Calculated properties

Formula & Symmetry & System & Functional & Remark & Result \\
\hline
amorphous SiO2 with 4.1 OH per nm² & - & band of the symmetric C-H stretch of CH3 bonded to C (mixed with the antisymmetric C-H stretch of CH2 bonded to C and N; the higher in wavenumber of 2 such; one mode per cell) at the reacting site before the step (O)2Hf(NEtMe)2* + H2O → (O)2Hf(NEtMe)(OH)* + HNEtMe (earlier: Hf(NEtMe)4 binds at O-H and loses NEtMe as HNEtMe, then the grafted group loses NEtMe as HNEtMe to another O-H), 1.5 nm² cell & rev-vdW-DF2 & such values missed their lab check in r2SCAN+rVV10; one small patch, and a learned potential made the glass & harmonic wavenumber 2944 1/cm \\
bare Rh(111) & - & band of the skeletal bend at CH bonded to two C and Rh (mixed with the antisymmetric Rh-C stretch of CH bonded to two C and Rh; Rh-C stretch of CH bonded to two C and Rh; the 3rd highest in wavenumber of 3 such; one mode per cell) at the reacting site before the step C5H5* + H* → CpH (earlier: CpH dissociates at a bond to H), 1.0 nm² cell & r2SCAN+rVV10 & such values missed their lab check in r2SCAN+rVV10 & harmonic wavenumber 395 1/cm; harmonic frequency ω of the deuterated analog (D for H) 379 1/cm \\
bare Ru(0001) & - & band of the symmetric Si-C stretch of CH3 bonded to Ru and Si (one mode per cell) at the reacting site before the step Cl* + SiMe3* → SiMe3Cl (earlier: SiMe3Cl dissociates at its bond to Cl), 1.0 nm² cell & rev-vdW-DF2 & such values missed their lab check in r2SCAN+rVV10 & harmonic wavenumber 559 1/cm \\
hydroxylated α-Al2O3(0001), with 15.3 bridging OH per nm² & - & band of the antisymmetric Ru-C stretch of CH bonded to two C and Ru (2 modes per cell) at the reacting site after the step O-H* + RuCp2 → O-Ru(C5H5)* + CpH, 1.4 nm² cell & GGA-PBEsol & such values missed their lab check in r2SCAN+rVV10; the product may have lower forms; less sure, as it couples to atoms that were held & harmonic vibrational frequency (intensity-weighted average) 457 1/cm \\
AlN(10$\bar{1}$0) with all Al on-top sites singly occupied by NH$_2$ and all N on-top sites by H & - & band of the bend of NH bonded to three Al (the highest in wavenumber of 4 such; one mode per cell) at the reacting site before the step N-H* + N-Hf(NH2)3* → (N)2Hf(NH2)2* + NH3 (earlier: HfCl4 binds at N-H and loses Cl as HCl, then NH3 replaces the grafted group's Cl with NH2, releasing HCl (three times)), cell covering 0.9 square nanometres & r2SCAN+rVV10 & - & harmonic wavenumber 1064 1/cm; harmonic frequency ω of the deuterated analog (D for H) 810 1/cm \\
otherwise hydrogen-terminated Ge(110) surface & - & band of the twist of BH2 bonded to two Ge (mixed with the wag of H bonded to B and Ge; one mode per cell) at the reacting site after the step B2H6(g) → BH3* + BH3(g) (at two bonded surface atoms (bare Ge and bare Ge)), cell covering 1.4 square nanometres & GGA-PBEsol & the product may have lower forms & harmonic wavenumber 917 1/cm \\
zinc blende ZnSe & F$\bar{4}$3m & N–vacancy defect pair (N$_\text{Se}$–V$_\text{Se}$), charge -1, Cs symmetry, local vibrational mode: the highest of 4, mainly a stretch of Zn-N & r²SCAN & the structure may be metastable in r2SCAN & harmonic wavenumber 595 1/cm; harmonic wavenumber for a supercell of 64 lattice sites with single-k-point sampling 596 1/cm; harmonic wavenumber after ¹⁴N → ¹⁵N isotopic substitution at the defect N atom 576 1/cm \\
amorphous InGaZnO$_4$ slab bearing 6.9 OH per square nanometer of surface & - & band of the Al-O stretch of OH bonded to Al and Zn (mixed with the Al-O stretch of OH bonded to Al and In; one mode per cell) at the reacting site after the step O-AlCl2* + H2O → O-AlCl(OH)* + HCl (earlier: AlCl3 monomer binds at O-H and loses Cl as HCl), cell covering 1.2 square nanometres & r2SCAN+rVV10 & such values missed their lab check in r2SCAN+rVV10; one small patch, and a learned potential made the glass; noisy force constants; the product may have lower forms & harmonic wavenumber 673 1/cm \\
β-Si$_3$N$_4$(0001) with surface densities of 6.0 nm⁻² for NH$_2$ and 6.0 nm⁻² for NH & - & band of the bend of CH bonded to two C and Ru (mixed with the skeletal bend at CH bonded to two C and Ru; the 4th highest in wavenumber of 4 such; 6 modes per cell) at the reacting site after the step N-H* + Ru(EtCp)(dmpd) → N-Ru(EtCp)* + Hdmpd (dmpd = 2,4-dimethylpentadienyl), cell covering 1.5 square nanometres & r2SCAN+rVV10 & such values missed their lab check in r2SCAN+rVV10; the product may have lower forms & harmonic vibrational frequency (intensity-weighted average) 861 1/cm; harmonic frequency ω of the deuterated analog (D for H) 695 1/cm \\
Al(111) (clean) & - & band of the skeletal bend at N bonded to two Al and two C (mixed with the symmetric Al-N stretch of N bonded to two Al and two C; one mode per cell) at the reacting site before the step SiMe3* → SiMe2* + Me* (earlier: SiMe3(NMe2) dissociates at its bond to NMe2), cell covering 1.1 square nanometres & GGA-PBEsol & such values missed their lab check in r2SCAN+rVV10 & harmonic wavenumber 490 1/cm \\
2×1-reconstructed (100) face of silicon with one hydrogen atom chemisorbed on every dimer atom & - & band of the bend of CH bonded to two C (mixed with the C-C stretch of CH bonded to two C; the highest in wavenumber of 9 such; one mode per cell) at the reacting site after the step Si-H* + SiPh(OMe)3 → Si-SiPh(OMe)2* + MeOH, cell covering 1.2 square nanometres & rev-vdW-DF2 & the product may have lower forms & harmonic wavenumber 1471 1/cm \\
zinc blende gallium arsenide & F$\bar{4}$3m & Si–vacancy defect pair (Si$_\text{Ga}$–V$_\text{As}$), charge 0, Cs symmetry, local vibrational mode: the 2nd highest of 3 & PBEsol at r2SCAN's lattice & - & harmonic wavenumber for a supercell of 64 lattice sites with single-k-point sampling 314 1/cm \\
W(110) (clean) & - & band of the rock of CH3 bonded to N (the 2nd highest in wavenumber of 3 such; one mode per cell) at the reacting site after the step SiMe3(NMe2) → SiMe3* + NMe2*, cell covering 1.1 square nanometres & r2SCAN+rVV10 & such values missed their lab check in r2SCAN+rVV10; the product may have lower forms & harmonic wavenumber 1125 1/cm; harmonic frequency ω of the deuterated analog (D for H) 914 1/cm \\
C & Fd-3m & Ge on C's site next to interstitial C, charge -2, Cs symmetry, local vibrational mode: the 2nd highest of 5 found about its light atoms & PBEsol at r2SCAN's lattice & the defect has a further local mode, which wasn't calculated & harmonic wavenumber 1627 1/cm \\
2H-molybdenum disulfide & P6$_3$/mmc & Cl–H defect pair (Cl$_\text{S}$–H$_\text{i}$), 2H polytype, at the measured lattice, charge -1, Cs symmetry, local vibrational mode: the 2nd highest of 4 & HSE & - & harmonic wavenumber for a supercell of 72 lattice sites with single-k-point sampling 1235 1/cm \\
rhombohedral LaAlO3 & R-3c & N on O's site next to Sr on La's site, charge +2, C1 symmetry, local vibrational mode: the highest of 3 found about its light atoms & PBEsol at r2SCAN's lattice & its lab check passed, but had no case like this & harmonic wavenumber 899 1/cm \\
wurtzite gallium nitride & - & P–vacancy defect pair (P$_\text{N}$–V$_\text{N}$), charge -1, Cs symmetry, local vibrational mode: the 2nd highest of 3, in a phonon gap & PBEsol at r2SCAN's lattice & its lab check passed, but had no case like this & harmonic wavenumber 426 1/cm \\
alpha-quartz germanium dioxide & P3$_1$21 & N–N defect pair (N$_\text{O}$–N$_\text{O}$), charge +1, C1 symmetry, local vibrational mode: the 2nd highest of 5, in a phonon gap & r²SCAN & its lab check passed, but had no case like this & harmonic wavenumber 808 1/cm; harmonic frequency with ¹⁵N substituted for ¹⁴N at both N atoms of the defect 799 1/cm; vibrational frequency in the harmonic approximation with one nearby O labelled as ¹⁸O rather than ¹⁶O 801 1/cm \\
cubic yttrium oxide & - & vacancy–H defect pair (V$_\text{O}$–H$_\text{i}$), charge -1, C1 symmetry, local vibrational mode: the highest of 3 & PBEsol at r2SCAN's lattice & - & harmonic wavenumber 1087 1/cm \\
Mo(110) (clean) & - & band of the rock of CH3 bonded to C (mixed with the skeletal bend at CH bonded to two C and N; the 7th highest in wavenumber of 8 such; one mode per cell) at the reacting site after the step SiH3(NiPr2) → SiH3* + NiPr2*, cell covering 1.1 square nanometres & rev-vdW-DF2 & such values missed their lab check in r2SCAN+rVV10; the product may have lower forms & harmonic wavenumber 404 1/cm \\
OH-covered monoclinic HfO$_2$($\bar{1}$11) (2.3 terminal OH nm⁻², 2.3 bridging OH nm⁻²) & - & band of the Hf-O stretch of O bonded to Hf and Mo (mixed with the antisymmetric Hf-O stretch of O bonded to three Hf and Mo; Mo-O stretch of O bonded to three Hf and Mo; one mode per cell) at the reacting site before the step O-H* + O-MoO2Cl* → (O)2MoO2* + HCl (earlier: MoO2Cl2 binds at O-H and loses Cl as HCl), cell covering 1.3 square nanometres & rev-vdW-DF2 & such values missed their lab check in r2SCAN+rVV10; other bonds also changed, which the equation doesn't show & harmonic wavenumber 490 1/cm \\
Ir(111) (clean) & - & band of the symmetric N-H stretch of NH2 bonded to two Ir (2 modes per cell) at the reacting site after the step N2H4 → NH2* + NH2* (N2H4 dissociates at its N-N bond), cell covering 1.0 square nanometres & r2SCAN+rVV10 & such values missed their lab check in r2SCAN+rVV10; the product may have lower forms & harmonic vibrational frequency (intensity-weighted average) 3405 1/cm; anharmonic vibrational frequency in the Morse approximation 3236 1/cm; harmonic frequency ω of the deuterated analog (D for H) 2458 1/cm \\